Compound & System & Theory & Remark & E_seg at the most stable site vs. the same site type in bulk Al3Sc (negative if bound) [eV] \\
\hline
Mn on the Sc site at the Σ5 (310)[001] symmetric tilt grain boundary of L1_2 Al3Sc & 0.95 solute atoms/nm² & DFT (PBEsol) & not checked against measurements & -0.41 \\